r2SCAN+rVV10 run on Cd4 Se1 Te3 (No. 215) finished: mean Bader charge on cadmium atoms = 0.66 e, mean Bader charge on tellurium atoms = -0.61 e, mean Bader charge on selenium atoms = -0.81 e
DFT-r2SCAN run on Mg1 Ni1 Ti1 Zn1 (No. 216) finished: real relative permittivity (n² − k²) at 633 nm = 2.2, imaginary part of the relative permittivity at 633 nm = 18